Calculated properties

rev-vdW-DF2 predicts that CdI2-type silicon disulfide (P-3m1) (sheared by +6.75% between the [0001] and [11-20] axes) (remark: doubtful) has a directionally averaged hole effective mass (harmonic mean) of 0.642 m0. WC gives La4Y4SnGe3O2 (Amm2) (remark: doubtful: it includes the strain energy of another functional's geometry) a formation energy of -1.50 eV per atom. DFT (r2SCAN) predicts that CdHgS2 (Pna2_1) (+1.5% isotropic strain within the (001) plane) has a calculated electronic band gap of 0.72 eV. hybrid DFT (HSE06) predicts that BaTi2O5 (barium dititanate) (Pnma) (under uniaxial strain of -0.8% in the [010] direction) has a calculated direct band gap of 4.717 eV.